Simulation summary

crystal & symmetry & system & theory & remark & result \\
\hline
isolated neutral Ne–Si atom pair & - & lowest electronic state found, interaction energy divided by the bare nuclear Coulomb repulsion & scalar-relativistic r2SCAN & not checked against measurements & V(r)/[Z₁Z₂e²/(4πε₀r)] at a separation of 1.4 Å 0.00344; V(r)/[Z₁Z₂e²/(4πε₀r)] at a separation of 1.5 Å 0.00249; V(r)/[Z₁Z₂e²/(4πε₀r)] at a separation of 1.6 Å 0.00183; V(r)/[Z₁Z₂e²/(4πε₀r)] at a separation of 1.8 Å 0.00101; V(r)/[Z₁Z₂e²/(4πε₀r)] at a separation of 2 Å 0.000545; V(r)/[Z₁Z₂e²/(4πε₀r)] at a separation of 2.2 Å 0.000276 \\
amorphous In-Ga-Zn-O (In:Ga:Zn = 1:1:2) & - & In atom (bonded to 6 O; 2.83 Å from the defect) at interstitial H (charge +1; as a hydroxyl; nearest metals Zn at 2.3 Å, Zn at 2.6 Å, Zn at 2.6 Å, In at 2.7 Å and In at 2.8 Å) & HSE06 on r2SCAN geometries & such values missed their lab check, which had only other elements; a learned potential made the glass & ¹¹⁵In nuclear quadrupole coupling constant (C_Q) 250 MHz \\
CH₃CH(CH₃)CH(CH₃)CH₃ adsorbate on Ru(101̄1) & - & - & optB88-vdW//rev-vdW-DF2 & the same calculation in rev-vdW-DF2 missed its lab check on binding energies & harmonic-oscillator adsorption free energy at 10 Pa, 200 °C 0.26 eV; harmonic-oscillator adsorption free energy at 10 Pa, 300 °C 0.50 eV; harmonic-oscillator adsorption free energy at 10 Pa, 400 °C 0.74 eV \\
the reaction N(CH3)2* → CH3NCH2* + H* on Al-terminated Al3Ti(110) & - & - & RPBE//rev-vdW-DF2 & not checked against measurements & reaction energy with each species adsorbed separately 1.16 eV \\
CuAu3 & Pm-3m & (110) top surface, current along [001], single crystal with fully diffuse surfaces & r2SCAN + a Boltzmann size-effect model & not checked against measurements; its bulk resistivity comes from a calculation that missed its lab check & resistivity at 295 K for a film thickness of 5 nm 14.6 μΩ cm; resistivity at 295 K for a film thickness of 10 nm 10.1 μΩ cm; resistivity at 295 K for a film thickness of 20 nm 7.53 μΩ cm \\
amorphous In-Ga-Zn-O (In:Ga:Zn = 2:2:1) & - & Zn atom (with a share of the trapped electrons; neighbours O at 1.92, 1.96 and 2.33 Å; nearest metal In at 2.61 Å; 2.41 Å from the defect) at interstitial H (charge -1; as a hydroxyl; nearest metals Zn at 2.4 Å, In at 2.7 Å, In at 2.8 Å, Ga at 2.9 Å and In at 3.1 Å) & r2SCAN & such values missed their lab check; a learned potential made the glass; metals trap two of the electrons, and in HSE06 such forms are almost never as stable as charge +1 & zinc-67 quadrupolar coupling C_Q 32.1 MHz; EFG asymmetry parameter η 0.30 \\
clean (110) surface of RuAl & - & surface Ru atom (bonded to 6 Al and 4 Ru, and to O of the adsorbate; 0.2 Å above the adsorbate-free surface's top heavy atom; one of 2 alike) beside intact adsorbed O2, adsorption density 1.00 nm⁻² & r2SCAN on r2SCAN+rVV10 geometries & at best metastable, as a reacted form is lower & ground-state q_Bader(Ru) -1.14 e; Bader charge on core-ionised Ru, counting the hole's positive charge -1.09 e \\
homogeneous gas reaction in which RuCl₄ and BH₃ swap ligands to yield RuHCl₃ and BH₂Cl & - & - & CCSD(T)//ωB97X-D3(BJ) & not checked against measurements; a ground state's spin is unsure & heat of reaction ΔH at 298 K -89.6 kJ/mol \\
InGaZnO₄ (amorphous) & - & O atom (bonded to 2 In and 1 Ga; 2.60 Å from the defect) at an O vacancy holding two H (charge 0; as two H on metals; the missing O was bonded to 3 In and 1 Zn; nearest metals Zn at 1.9 Å, In at 2.2 Å, In at 2.2 Å, In at 2.3 Å and Zn at 3.0 Å) & HSE06 on r2SCAN geometries & such values missed their lab check; a learned potential made the glass & oxygen-17 quadrupolar coupling C_Q 4.20 MHz \\
HfZrO₄ (HZO) & P2₁, No. 4 & Cr dopant on a Hf site (Cr_{Hf}), alloy with ordered site occupancies & DD-RSH-CAM & this method missed its lab check & most positive thermodynamically stable charge state 1 e \\
otherwise clean Ge(001)-2×1 & - & reaction SiH2Cl* → SiH2* + Cl* (decomposition of an adsorbed fragment; the group's Cl moves to a surface Ge atom that is three or more bonds from its site, and its Si atom bonds to a surface Ge atom that is two bonds from its site) at the two atoms of one dimer (Ge-SiH2Cl and Sn-Cl), 2.56 nm² cell & HSE06-D3(BJ)//r2SCAN+rVV10 & not checked against measurements & best-site reaction energy to the product, among the sites sampled 0.06 eV \\
short-circuited Mo(110)/Hf₀.₅Zr₀.₅O₂(001)/Mo(110) capacitor with a polar Pca2_1 film & - & 8 cation planes thick, ordered alloy, bcc Mo strained to fit the film, abrupt single-domain model, polarization counted from cubic fluorite, with 1/2 O removed and 1/2 F added for each outermost cation at its top interface, polarized away from the top interface, planes counted from the interface that the polarization points away from & r2SCAN+rVV10 & not checked against measurements & local cation–anion polar displacement normal to the interface at cation plane 2 0.27 Å; local cation–anion polar displacement normal to the interface at cation plane 3 0.29 Å; local cation–anion polar displacement normal to the interface at cation plane 4 0.29 Å; local cation–anion polar displacement normal to the interface at cation plane 5 0.29 Å; local cation–anion polar displacement normal to the interface at cation plane 6 0.29 Å; local cation–anion polar displacement normal to the interface at cation plane 7 0.29 Å \\
Zr (zirconium) & P6₃/mmc, No. 194 & - & r2SCAN & - & unit cell dimension a 3.245 Å; cell parameter along the c axis 5.155 Å \\
bare W(110) & - & reaction [C4H10O3P]H* + Mo(NtBu)2(NMe2)2 → [C4H10O3P]Mo(NtBu)2(NMe2)* + HNMe2 (Mo(NtBu)2(NMe2)2 = bis(tert-butylimido)bis(dimethylamido)molybdenum) at a full inhibitor layer of butylphosphonic acid (bound by BuPO3H2 → PC4H10O3* + ½ H2; 5.4 per nm²), less one molecule per cell,, 1.48 nm² cell, gas at 10 Pa & transition-state theory on r2SCAN+rVV10 & not checked against measurements; a product has no bond to the surface, and might desorb; from a constrained structure, not a true saddle; other bonds change too; the reference layer relaxed to a lower form; the top may be a constrained point on the way into the layer; with estimated vibrations & log10(net TOF / s⁻¹) at 150 °C, without competing reactions -9.0; log10(net TOF / s⁻¹) at 250 °C, without competing reactions -8.5; log10(net TOF / s⁻¹) at 350 °C, without competing reactions -8.2 \\
breakdown of CH₃CCHC already adsorbed on Ni/Si-terminated NiSi(111) into CH₃C* and CHC* & - & - & rev-vdW-DF2 & this method missed its lab check & activation barrier relative to the adsorbed reactant 2.01 eV \\
Mo(NH₂)⁺ formation from gas-phase MoCl(NH₂) (e⁻ + MoCl(NH₂) → Mo(NH₂)⁺ + Cl + 2e⁻) & - & - & r2SCAN-D4//ωB97X-D3(BJ) & not checked against measurements & thermochemical threshold E_th(0 K) 11.24 eV \\
antipolar orthorhombic (Pbca) Hf0.5Zr0.5O2 with Lu on 18.8% of the cation sites and compensating vacancies on 4.69% of the O sites & - & stress-free, one quasi-random Hf13Zr13Lu6O61 cell & r2SCAN+rVV10 & a more distorted form of the stress-free antipolar phase is lower & average Bader charge of Lu 2.22 e; average Bader charge of Hf 2.72 e; average Bader charge of Zr 2.68 e; average Bader charge of O -1.37 e \\
amorphous In-Ga-Zn-O (In:Ga:Zn = 4:2:3) & - & O atom (bonded to 1 In and 2 Ga; to 2 In and 1 Ga without the defect; 3.79 Å from the defect) at an O vacancy holding one H (charge +1; as H on metal; the missing O was bonded to 1 In, 1 Ga and 2 Zn; nearest metals Zn at 1.9 Å, Zn at 2.0 Å, Ga at 2.9 Å, Ga at 3.0 Å and In at 3.7 Å) & LAK on r2SCAN geometries & such values missed their lab check; a learned potential made the glass; includes a lasting rearrangement of the glass & oxygen-17 quadrupolar coupling C_Q 3.88 MHz \\
rutile stannic oxide & - & C dopant on an O site (C_{O}), lowest-energy configuration for each charge state & HSE06 & not checked against measurements & V_rel (q = +2, E_F = VBM) 6.1 Å^3; relaxation volume ΔV_rel of the +2 charge state, Fermi energy at the conduction band edge 23.7 Å^3; dΔE_f/dε for (001) in-plane biaxial strain (positive in tension), q = +2, ε_F = 0 at the VBM 19 meV/%; strain derivative of the defect formation energy for uniaxial stress along [100] (tensile strain positive), charge state +2, E_F at the VBM, minimum over defect orientations -30 meV/%; upper limit over orientations of the formation energy vs. tensile strain slope, uniaxial stress along [100], charge +2, Fermi energy at the valence band edge 38 meV/% \\
Hf₀.₅Zr₀.₅O₂ (polar orthorhombic Pca2₁) doped with Er on 6.25% of the cation sublattice and charge-balanced by vacancies on 1.56% of O sites & - & (111) growth plane, 0% biaxial strain, disorder represented by a single quasi-random Hf₁₅Zr₁₅Er₂O₆₃ supercell & PBEsol & not checked against measurements & a-axis length 5.246 Å; b-axis lattice parameter 5.050 Å; cell parameter c 5.090 Å \\
electron-impact cracking of AlF(NH₂) gas to AlF⁺ + NH₂ + 2e⁻ & - & - & r2SCAN-D4//ωB97X-D3(BJ) & not checked against measurements & thermochemical threshold E_th(0 K) 11.93 eV \\
vacuum-separated ZrO₂ (011) slab containing 8 cation planes and constructed from the antipolar orthorhombic structure (space group Pbca) & - & 6 adsorbed H₂O per face per 74 Å² surface unit cell, indices based on a 10.1 × 5.3 × 5.1 Å unit cell & one-shot HSE06 on r2SCAN+rVV10 orbitals and geometries & not checked against measurements & total energy referenced to the bulk monoclinic (P21/c) crystal and isolated H₂O molecules at T = 0 K 37.1 meV per cation; parent-crystal ΔE vs. bulk monoclinic (P21/c) 54.5 meV per cation \\
Ir (iridium) & Fm3̄m, No. 225 & jump of one solute W atom into a neighboring Ir vacancy, hop length 2.72 Å, hop vector (0, 0.5, 0.5) in units of the lattice vectors a, b, c & RPBE & not checked against measurements & activation barrier for the jump 2.91 eV \\
a shorted capacitor of wurtzite AlN (0001) between RuO2-ended SrRuO3(001) electrodes & - & 8 cation planes thick, cubic perovskite SrRuO3 strained to fit the film, single domain, planes counted from the interface that the polarization points away from & r2SCAN+rVV10 & not checked against measurements; an electrode reconstructed; an interface reacted & LDOS at E_F (cation plane 1) 0.0075 per eV per cation; LDOS at E_F (cation plane 2) 0.00043 per eV per cation; LDOS at E_F (cation plane 3) 4.5e-05 per eV per cation; LDOS at E_F (cation plane 4) 6.7e-06 per eV per cation; LDOS at E_F (cation plane 5) 1.2e-05 per eV per cation; LDOS at E_F (cation plane 6) 0.00013 per eV per cation \\
O-site N dopant in amorphous InGaZnO (In/Ga/Zn = 1/4/1) & - & on a fourfold-coordinated O site with Ga (1.82, 2.03, 2.18 Å) and In (2.34 Å) neighbors in the pristine host & r2SCAN & a learned potential made the glass; not checked against measurements, and a related check on crystals missed; a single hole may be bound too weakly; one site in one model & donor ionization energy (0/1+) 1.30 eV; (1-/0) charge transition level below the CBM 1.14 eV; (0/1+) charge transition level above the VBM 0.68 eV; acceptor ionization energy (1-/0) 0.83 eV \\
In-Ga-O in the amorphous phase (In:Ga at. ratio 1:5) & - & O atom (neighbours Ga at 1.81 Å (which has 3 O), Ga at 1.89 Å (4 O), In at 2.12 Å (6 O); 3.2 Å from the defect) at an O vacancy (charge +1; the missing O was bonded to 3 Ga; nearest metals Ga at 1.8 Å, Ga at 2.2 Å, Ga at 2.4 Å, Ga at 3.4 Å and Ga at 3.5 Å) & LAK on r2SCAN geometries & not checked against measurements; a learned potential made the glass; this form is never the stable one in HSE06 & ¹⁷O isotropic hyperfine coupling constant -52.3 MHz; principal value of A(¹⁷O) with the smallest magnitude -37.2 MHz; ¹⁷O HFC tensor principal value of intermediate magnitude -37.8 MHz; ¹⁷O hyperfine coupling A_zz (largest-magnitude principal value) -81.7 MHz \\
aqueous cleavage of the Si-O bond of Si(OH)3-OAl(OH)3⁻ (a cluster model of a silicate of Al) by OH⁻ & - & 3 additional explicit water molecules, 1 M etchant, associative mechanism & ωB97M-V/C-PCM//B3LYP-D4 & this method missed its lab check; in ωB97M-V/SMD it lies below a neighboring minimum, so is no barrier from that side; continuum solvation is poor at so high a charge; includes the metal's uptake of water; the metal may hold too few waters; forms with a further bridge, which can be much lower, were left out & ΔG of TS2 vs. separated reactants (H transfer, 25 °C) 69.5 kJ/mol; ΔG(TS3, Si–O cleavage) vs. separated reactants at 25 °C 72.6 kJ/mol \\
β-Si3N4(0001) with 6.0 OH and 6.0 NH per nm², carrying the product of O-H* + MoF6 → O-MoF5* + HF & - & reaction MoF5* + H2 → MoHF4* + HF, A = 1.50 nm², P = 10 Pa & transition-state theory on r2SCAN+rVV10 & not checked against measurements; the slab has a lower form & log10 of the desorption rate constant of the gaseous product in s⁻¹ at 250 °C 10.4; log10 of the reaction probability at 250 °C -16.2 \\
gas-phase dissociation Y(OMe)3⁻ → Y(OMe)2⁻ + OCH3 & - & - & ωB97M-V//ωB97X-D3(BJ) & not checked against measurements & dissociation energy D_0 4.27 eV \\
breakdown of CH₃C(N)NC already adsorbed on Al/Co-terminated CoAl(110) into CH₃CN* and CN* & - & - & RPBE//rev-vdW-DF2 & the program warned about an electronic state & activation barrier relative to the adsorbed reactant 1.03 eV \\
the reaction CH2OH* → CHOH* + H* on Si/Ti-terminated Ti5Si3(0001) & - & - & harmonic transition-state theory on RPBE//rev-vdW-DF2 & its magnetic state may differ from rev-vdW-DF2's; the program warned about an electronic state; the barrier may be too low, as DFT didn't follow the whole path & 200 °C forward rate constant, log10(k/s⁻¹) 2.7; 300 °C forward rate constant, log10(k/s⁻¹) 4.5; 400 °C forward rate constant, log10(k/s⁻¹) 5.9; log10 of the reverse rate constant in s⁻¹ at 300 °C, per site at unit coverages -1.7 \\
isolated neutral Te–Hf atom pair & - & lowest-energy electronic solution found, vs. two non-interacting atoms & scalar-relativistic PBE0 & not checked against measurements & interatomic potential energy U(r) at r = 0.9 Å 450.1 eV; interatomic potential energy U(r) at r = 1 Å 288.4 eV \\